First-principles data

Within r²SCAN, Ti3GeN2 in P63/mmc is found to have a bulk modulus K of 210 GPa.
Ge2Te3 in C2 was studied in r²SCAN+D4, where its bulk modulus K equals 15 GPa.
Mg2Ga2Te5 in P-3m1 was studied in r²SCAN+rVV10, where its bulk modulus K equals 32 GPa.
La3IrSi2 in Pnma was studied in r²SCAN, where its bulk modulus K equals 62 GPa.